Calculated properties

r2SCAN predicts that tetragonal Pb2ZrTiO6 (No. 107) (remark: doubtful: the cell and its end members may not have kept one structure) has an energy of mixing from PbTiO3 and PbZrO3 in the P4mm structure of 5.647 meV/atom.